Crystal, Case, Method, Remark, E_ads before reaction (negative = bound) [eV], "Reaction energy with products still adsorbed, relative to the separated reactants [eV]", "ΔEr between separated reactants and separated products, surface in its lowest-lying structure found [eV]"
MgF2(110) slab, "ligand transfer F* + Hacac → acac* + HF, which hands acac to a top Mg atom (originally bonded to 5 F), 1.58 nm² cell", RPBE//r2SCAN+rVV10, not checked against measurements, -0.47, 1.04, 0.40